Computed values

| Formula | Symmetry | Case | Method | Remark | τ_shear [GPa] |
|---|---|---|---|---|---|
| orthorhombic ZnSiN₂ | - | +1.8% shear deformation between [001] and [100] | MS1 | - | 1.713 |
| Mo₂Ru₃Ni intermetallic | P-6m2, #187 | +2.25% shear deformation between [11-20] and [1-100] | HISS | doubtful | 2.688 |
| indium titanium fluoride (In₂TiF₆) | C2/m, #12 | +4.5% shear deformation between [001] and [010] | LDA | doubtful: the cells may differ in a second way, such as a distortion that only some of them made, so their differences needn't come from the stated change | -0.165 |